DFT results

aluminum nitride (AlN), Al-site vacancy neighboring H at an interstitial site, charge -1, spin 1/2, about Cs symmetry, nucleus: Al with 4 N at 1.87 to 1.93 Å, 1.87 Å from the atom with the most spin, mean of 2 alike | r2SCAN on HSE06 geometries | aluminum-27 nuclear quadrupole coupling eQV_zz/h: 6.19 MHz | net spin within the atom's Voronoi cell: -0.005 electrons
alpha-alumina (space group R-3c, #167), P-for-Al substitution, charge -1, spin 1/2, about C3 symmetry, nucleus: Al with 6 O at 1.79 to 2.06 Å, 2.96 Å from the atom with the most spin, mean of 3 alike | HSE06 hybrid DFT | aluminum-27 nuclear quadrupole coupling eQV_zz/h: -3.67 MHz | EFG asymmetry (V<sub>xx</sub> − V<sub>yy</sub>)/V<sub>zz</sub>: 0.70 | net spin within the atom's Voronoi cell: 0.001 electrons